Simulation summary

r2SCAN predicts that Mo3V4Nb in Pmmm, no. 47 has a N(E_F) of 1.02 per eV per atom.
r2SCAN predicts that Ir2NiCr in I4/mmm, no. 139 has a N(E_F) of 0.89 per eV per atom.
r2SCAN gives Cu2Ni6N in Fm-3m, no. 225 a N(E_F) of 0.68 per eV per atom.
r2SCAN+U predicts that Mn6O5F7 in Amm2 has a N(E_F) of 0.11 per eV per atom.
r2SCAN predicts that Sc6GeAs3S2 in C2/m, no. 12 has a N(E_F) of 0.21 per eV per atom.
r2SCAN+U+rVV10 predicts that V3K5Cl12 in P-62m, no. 189 has a N(E_F) of 0.36 per eV per atom.
r2SCAN+rVV10 gives Y5Sb4S in I4/m, no. 87 a N(E_F) of 0.21 per eV per atom.
r2SCAN+rVV10 gives TlAu2Ba6I3 in C2/m, no. 12 a N(E_F) of 0.45 per eV per atom.
r2SCAN predicts that ZrHf6Sc in Amm2, no. 38 has a N(E_F) of 0.61 per eV per atom.
r2SCAN gives ZnAg4 in R-3m, no. 166 a N(E_F) of 0.24 per eV per atom.
r2SCAN+rVV10 gives Eu4P2I3 in P-3m1, no. 164 a N(E_F) of 1.32 per eV per atom.
r2SCAN predicts that Al9Rh2 in P21/c, no. 14 has a N(E_F) of 0.20 per eV per atom.
r2SCAN+rVV10 gives UBiTe in P4/nmm, no. 129 a N(E_F) of 0.56 per eV per atom.
r2SCAN gives Sc5Bi2As in Pnma a N(E_F) of 0.72 per eV per atom.
r2SCAN+rVV10 predicts that Y4PTe3 in Cmmm, no. 65 has a N(E_F) of 0.40 per eV per atom.
r2SCAN+rVV10 gives Sn2AgSbTe4 in P2/m, no. 10 a N(E_F) of 0.17 per eV per atom.